DFT results

When a lithium atom occupying a magnesium lattice site (LiMg) in MgHf2O5 (No. 63) is calculated with r²SCAN with HSE06 band edges, the (-/0) charge transition level above the VBM is 1.47 eV and the (-/0) charge transition level below the CBM is 4.98 eV.
When Mg on Ga's site in Ga3AlN4 (P-43m) is calculated with r²SCAN with HSE06 band edges (remark: further charges may be stable), the (-/0) charge transition level above the VBM is 0.67 eV and the (-/0) charge transition level below the CBM is 2.96 eV.
We ran hybrid DFT (HSE06) on N on O's site in Sr6Pd5O15 (C2) (site 2b at 0 0.32 0.5) and found that its (0/+) charge transition level above the VBM is 0.42 eV, its (0/+) charge transition level below the CBM is 2.13 eV, its (-/0) charge transition level above the VBM is 1.18 eV and its (-/0) charge transition level below the CBM is 1.37 eV.
When a lithium atom occupying a zinc lattice site (LiZn) in MgZnSn2As4 (No. 82) is calculated with hybrid DFT (HSE06), the (-/0) charge transition level above the VBM is 0.02 eV and the (-/0) charge transition level below the CBM is 0.95 eV.
We ran hybrid DFT (HSE06) on Ga on Al's site next to Li on Al's site in wurtzite AlN (P63mc) and found that its (0/+) charge transition level above the VBM is 0.46 eV, its (0/+) charge transition level below the CBM is 5.14 eV, its (-/0) charge transition level above the VBM is 1.12 eV, its (-/0) charge transition level below the CBM is 4.48 eV, its (2-/-) charge transition level above the VBM is 1.82 eV and its (2-/-) charge transition level below the CBM is 3.78 eV.
When a niobium atom occupying a tungsten lattice site (NbW) in Cu2WO4 (No. 2) (Wyckoff site 2i, x = 0.35, y = 0.64, z = 0.77) is calculated with DD-RSH-CAM (remark: further charges may be stable), the (-/0) charge transition level above the VBM is 2.31 eV and the (-/0) charge transition level below the CBM is 0.93 eV.
When a zirconium atom occupying an yttrium lattice site (ZrY) in SrYF5 (No. 15) is calculated with r²SCAN with HSE06 band edges, the (0/+) charge transition level above the VBM is 7.08 eV, the (0/+) charge transition level below the CBM is 2.40 eV, the (-/0) charge transition level above the VBM is 9.07 eV and the (-/0) charge transition level below the CBM is 0.41 eV.
We ran hybrid DFT (HSE06) on an aluminum atom occupying a titanium lattice site (AlTi) in Cu2TiTe3 (No. 12) and found that its (-/0) charge transition level above the VBM is 0.01 eV and its (-/0) charge transition level below the CBM is 0.38 eV.
When an aluminum atom occupying a titanium lattice site (AlTi) in Ti2SnO6 (No. 162) is calculated with r²SCAN with HSE06 band edges (remark: further charges may be stable), the (-/0) charge transition level above the VBM is 0.85 eV and the (-/0) charge transition level below the CBM is 2.62 eV.
When a manganese atom occupying a gallium lattice site (MnGa) in CdGaSbSe (No. 160) is calculated with r²SCAN+rVV10 with HSE06 band edges, the (-/0) charge transition level above the VBM is 0.20 eV and the (-/0) charge transition level below the CBM is 0.76 eV.
When a copper vacancy defect (VCu) in Cu2Al2Te3Se (No. 5) is calculated with r²SCAN+rVV10 with HSE06 band edges, the (-/0) charge transition level above the VBM is 0.06 eV and the (-/0) charge transition level below the CBM is 1.99 eV.
When the lithium-carbon pair (LiGa–CN) in GaN (gallium nitride) is calculated with DFT (r2SCAN) (remark: C_N–Li_Ga(+5) can rearrange into a lower defect; C_N–Li_Ga(+5) may not be converged; C_N–Li_Ga(+3) can rearrange into a lower defect; C_N–Li_Ga can rearrange into a lower defect), the (3+/5+) charge transition level above the VBM is -0.50 eV.
We ran hybrid DFT (HSE06) on interstitial H in KAg5S3 (P-62c) and found that its (0/+) charge transition level above the VBM is 1.18 eV and its (0/+) charge transition level below the CBM is 0.03 eV.
When a boron vacancy defect (VB) in MgSn(BO3)2 (No. 148) is calculated with r²SCAN with HSE06 band edges, the (+/2+) charge transition level above the VBM is 1.11 eV, the (+/2+) charge transition level below the CBM is 4.73 eV, the (0/+) charge transition level above the VBM is 2.72 eV, the (0/+) charge transition level below the CBM is 3.12 eV, the (-/0) charge transition level above the VBM is 2.87 eV and the (-/0) charge transition level below the CBM is 2.97 eV.
We ran hybrid DFT (HSE06) on an oxygen atom occupying a nitrogen lattice site (ON) in Na4CdU3N8 (No. 166) (18h site at (0.15, 0.85, 0.1)) and found that its (0/+) charge transition level above the VBM is 1.24 eV and its (0/+) charge transition level below the CBM is 1.04 eV.
When the magnesium-boron pair (MgB–BN) in h-boron nitride is calculated with hybrid DFT (HSE06) (remark: B_N–Mg_B(-3) has rearranged away from the named sites; B_N–Mg_B(-3) may not be converged), the (3-/-) charge transition level above the VBM is 5.10 eV and the (3-/-) charge transition level below the CBM is 0.45 eV.
When a native silver interstitial (Ag_i) in Ag4P2S7 (No. 15) is calculated with r²SCAN with HSE06 band edges, the (-/+) charge transition level above the VBM is 1.75 eV and the (-/+) charge transition level below the CBM is 1.15 eV.
We ran hybrid DFT (HSE06) on a nitrogen atom occupying an oxygen lattice site (NO) in Ge(SO3)2 (No. 14) (4e site (0.28, 0.17, 0.97)) and found that its (0/+) charge transition level above the VBM is 1.60 eV, its (0/+) charge transition level below the CBM is 3.47 eV, its (-/0) charge transition level above the VBM is 2.50 eV and its (-/0) charge transition level below the CBM is 2.56 eV.
When S on O's site in TeO2 (Fdd2) is calculated with r²SCAN with HSE06 band edges (remark: further charges may be stable), the (0/4+) charge transition level above the VBM is 1.52 eV and the (0/4+) charge transition level below the CBM is 2.88 eV.
We ran r²SCAN with HSE06 band edges on a beryllium vacancy defect (VBe) in MgBeS2 (No. 122) (remark: further charges may be stable) and found that its (0/2+) charge transition level above the VBM is 0.85 eV, its (0/2+) charge transition level below the CBM is 3.33 eV, its (2-/-) charge transition level above the VBM is 2.22 eV and its (2-/-) charge transition level below the CBM is 1.96 eV.
We ran hybrid DFT (HSE06) on antisite bismuth on the calcium sublattice (BiCa) in Ca2AgBiS4 (No. 42) and found that its (0/+) charge transition level above the VBM is 1.31 eV and its (0/+) charge transition level below the CBM is 0.00 eV.
We ran DD-RSH-CAM on Sr vacancy in Sr4Zr3TiO12 (P-1) (site 2i at 0.0 0.48 0.74) (remark: further charges may be stable) and found that its (0/2+) charge transition level above the VBM is 1.33 eV, its (0/2+) charge transition level below the CBM is 4.21 eV, its (2-/0) charge transition level above the VBM is 1.87 eV and its (2-/0) charge transition level below the CBM is 3.67 eV.
We ran hybrid DFT (HSE06) on a fluorine atom occupying an oxygen lattice site (FO) in Ca2MgO3 (No. 164) (2d site at (1/3, 2/3, 0.85)) and found that its (0/+) charge transition level above the VBM is 5.68 eV and its (0/+) charge transition level below the CBM is 0.05 eV.
We ran r²SCAN+rVV10 with HSE06 band edges on a chlorine atom occupying an oxygen lattice site (ClO) in C15H12Br2N2O3 (No. 9) (site at 0.22 0.09 0.71, multiplicity 4, Wyckoff letter a) and found that its (0/+) charge transition level above the VBM is 1.71 eV, its (0/+) charge transition level below the CBM is 1.48 eV, its (-/0) charge transition level above the VBM is 3.15 eV and its (-/0) charge transition level below the CBM is 0.04 eV.